NaO$_6$ScSnTi (R3) / hybrid DFT (HSE06) (remark: doubtful: it includes the strain energy of another functional's geometry) / energy relative to the composition-weighted average of NaScTi$_2$O$_6$ and NaScSn$_2$O$_6$ in their R3 forms: -2.240 meV atom⁻¹